DFT results

- H interstitial defect in a low-density amorphous InGaZnO4 network (5.53 g cm⁻³), Fermi energy at E_C, chemical potential set by ½H2: DFT-HSE06 (remark: a learned potential made the glass; the activation energy is too high, to judge by measurements) σ(E_f,min + E_m,LR) over samples, q = +1 0.10 eV
- amorphous mixed oxide of indium, gallium and zinc in the atomic proportions 3:2:1, In atom (with a share of the trapped electrons; neighbours O at 2.21, 2.25, 2.33 and 2.35 Å; nearest metal Ga at 3.17 Å; 1.75 Å from the defect) at an O vacancy (charge 0; the missing O was bonded to 2 In and 1 Ga; nearest metals In at 1.8 Å, In at 2.3 Å, Ga at 2.6 Å, Ga at 3.0 Å and Ga at 3.3 Å): r2SCAN ΔSCF (remark: not checked against measurements; a learned potential made the glass; it may ionize in a larger cell) ΔE_B(In 3d) with respect to the pristine-film In average -1.03 eV